{"compound": "H_i defect in amorphous In-Sn oxide, cation ratio In:Sn = 1:1", "method": "DD-PBE0", "remark": "a learned potential made the glass; not checked against measurements; some of its traps are shallow in r2SCAN, and may ionise in a larger cell", "σ[E(OH + 2 adjacent trapped e⁻) − E(hydride)] across sites for q = -1 [eV]": 0.57}